At the CCSD(T) with a fixed core hole on r2SCAN+rVV10 geometries level, a C atom (bonded to 2 H, C and S; one of 2 alike) of gaseous diethyl sulfide (Et2S) (isolated molecule) shows a C 1s core-level shift with respect to C bound to 4 H atoms in gaseous CH$_{4}$ of 0.18 eV.
According to LAK on r2SCAN geometries, Y-substituted cubic SrTiO$_{3}$ (Pm-3m) ([Y] = 2.1×10²¹ cm⁻³, 12.5% of Sr sites) (neutral dopants in a periodic supercell, undoped r2SCAN lattice parameters, without SOC) (remark: the same calculation in HSE06 missed its lab check; forms that distort the whole host were lower) has a computed dopant-induced band-gap change ΔE$_{g}$ between host-derived band edges of 0.206 eV.
According to r²SCAN, Bi on Si's site next to C on Si's site in diamond cubic Si (space group Fd-3m) (net spin 1 μB at charge 0 and 0 μB at charge -1) (remark: such values missed their lab check) has a structural relaxation energy of the q = 0 state from the atomic positions of the q = -1 state of 0.12 eV, a S (q = 0, from the q = -1 geometry) of 4.6, an effective mode energy in charge state 0, one-dimensional 0/-1 configuration coordinate of 26 meV, a structural relaxation energy of the q = -1 state from the atomic positions of the q = 0 state of 0.09 eV, a S (q = -1, from the q = 0 geometry) of 3.8 and an effective mode energy in charge state -1, one-dimensional 0/-1 configuration coordinate of 24 meV.
According to r²SCAN, an O atom (of a hydroxyl; neighbours Ga at 1.84 Å (which has 4 O), In at 2.11 Å (6 O); H at 1.002 Å; 1.0 Å from the defect) at an O vacancy holding two H (charge +2; as one H on metal and a hydroxyl; the missing O was bonded to 1 In, 1 Ga and 1 Zn; nearest metals Zn at 1.9 Å, Ga at 2.1 Å, In at 2.9 Å, Ga at 3.3 Å and Ga at 3.3 Å) in amorphous mixed oxide of indium, gallium and zinc in the atomic proportions 1:2:1 (remark: such values missed their lab check; a learned potential made the glass; the sign means little, as η is near 1) has a ¹⁷O NMR quadrupolar coupling parameter C_Q of 5.54 MHz and an electric-field-gradient (EFG) asymmetry η of 0.85.
According to rev-vdW-DF2, H elimination from adsorbed SiHCl$_{3}$ to adsorbed SiCl$_{3}$ on Si-terminated PtSi(011) (lattice axes b < a < c) carrying 6.3 Cl/nm² (periodic surface cell of 1.58 square nanometres) (remark: this method missed its lab check on clean surfaces' barriers; the surface itself rearranges; the clean surface was searched harder than the layer) has a ΔE$_{TS}$ relative to the clean surface (gas-phase reference for both) of 1.18 eV.
At the HISS level, Se on O's site in β-Ga2O3 (space group C2/m) (on the O site with 4 Ga neighbours at a mean 2.01 Å, net spin 0 μB at charge +6 and 1 μB at charge +5) (remark: it has rearranged away from the named sites; one charge is never the lowest (negative U); an unsure charge correction; the carrier changes its orbital on the way; the host also self-traps holes; such barriers missed their lab check, and real ones can be far lower) shows a hole capture barrier E$_{b}$ (classical, CCD, initial charge state q = +5) of 0.04 eV and a non-radiative hole-capture barrier by Marcus theory, starting from charge state +5 of 0.02 eV.
At the HSE level, a Pd interstitial in B1 PbS shows a closest palladium–sulfur distance, charge state 0 of 2.31 angstrom.
At the binary-encounter-Bethe (BEB) theory on G0W0 levels//ωB97X-D3(BJ) level, gaseous AlF(OH)2 (name: fluorodihydroxoaluminium) (remark: not checked against measurements) shows a ⟨σ$_{ion}$ v⟩ for Maxwellian electrons at kT_e = 2 eV of 5.4e-17 m³/s, a ⟨σ$_{ion}$ v⟩ for Maxwellian electrons at kT_e = 3 eV of 6.8e-16 m³/s, a ⟨σ$_{ion}$ v⟩ for Maxwellian electrons at kT_e = 5 eV of 6.1e-15 m³/s and a ⟨σ$_{ion}$ v⟩ for Maxwellian electrons at kT_e = 10 eV of 4e-14 m³/s.
At the rev-vdW-DF2 level, the band of the rock of CH2 bonded to C and Ga (3 modes per cell) at the reacting site after the step O-H* + GaEt3 → O-GaEt2* + C2H6 on hydroxylated monoclinic HfO$_{2}$(-111) slab carrying 2.3 bridging and 2.3 terminal OH groups per square nanometer (slab model with a cell area of 1.3 nm²) (remark: not checked against measurements; the product may have lower forms) shows an infrared intensity per cell for polarization perpendicular to the surface of 130 km/mol.
According to r2SCAN+rVV10 on r2SCAN geometries, cleavage along a (111) plane decorated with H interstitials in Ir (space group Fm-3m, no. 225) (7.82 H atoms/nm² (1 per 2 primitive surface cells), charge-neutral supercell, cleaved between atomic layers 2.22 Å apart) has a segregation energy per H atom from the bulk to the relaxed fracture surface (negative for an embrittler) of -1.61 eV and a relaxed (W$_{sep}$ − W$_{sep}$,pure)/W$_{sep}$,pure of -34.2 %.
At the TASK on r2SCAN geometries level, Ge-substituted cubic BN (F-43m) ([Ge] = 2.7×10²¹ cm⁻³, 3.12% of B sites) (neutral dopants in a periodic supercell, undoped r2SCAN lattice parameters, without SOC) (remark: the same calculation in HSE06 missed its lab check) shows an optical mass m$_{opt}$ of the unperturbed host bands filled to the same electron concentration of 0.420 m0 and an unscreened plasma energy of the undoped host in the rigid-band approximation at the same electron concentration of 2.95 eV.
According to HSE06 on r2SCAN geometries, a Ga atom (neighbours O at 1.81, 1.83, 1.83 and 1.85 Å; nearest metal Ga at 2.99 Å; 2.44 Å from the defect) at interstitial H (charge +1; as a hydroxyl; nearest metals Ga at 2.4 Å, In at 2.6 Å, In at 2.7 Å, In at 3.0 Å and Ga at 3.1 Å) in amorphous In-Ga mixed oxide with a molar In-to-Ga ratio of 1:2 (remark: such values missed their lab check; a learned potential made the glass) has a nuclear quadrupole coupling constant C_Q of ⁷¹Ga of -15.3 MHz and an electric-field-gradient (EFG) asymmetry η of 0.51.
According to optB88-vdW on rev-vdW-DF2 geometries, an ordered monolayer of the amine C4H11N (R-NH2 → RNH2*, R = butyl) on bare Ti(0001) (4.49 molecules per nm², 1 per cell) (remark: not checked against measurements; r2SCAN+rVV10's magnetism here may be an artefact; noisy by about 0.05 eV) has a φ (uncoated substrate) of 4.58 eV.
According to LAK on r2SCAN geometries, O-substituted cubic BN (F-43m) ([O] = 1.3×10²¹ cm⁻³, 1.56% of N sites) (neutral dopants in a periodic supercell, undoped r2SCAN lattice parameters, without SOC) (remark: the same calculation in HSE06 missed its lab check; the mass is rough, as the band is strongly mixed) has an electron effective mass from the plasma frequency of 0.438 m0 and a ħω_p of 2.04 eV.
According to r²SCAN, Ir migration by the vacancy mechanism in RuAl (space group Pm-3m) (on Ru's site, paired with a vacancy of Ru) (remark: not checked against measurements; activation energies built on it missed their lab check) has a 3D migration barrier of 2.53 eV and an E$_{saddle}$,max (solute hops) − E$_{min}$ (solute–vacancy pair) of 2.53 eV.
According to r²SCAN, zinc blende ZnO with Ga on 8.33% of the cation sites and compensating vacancies on 4.17% of the cation sites (stress-free, one quasi-random Zn42Ga4O48 cell) has a lattice parameter a of 4.549 angstrom.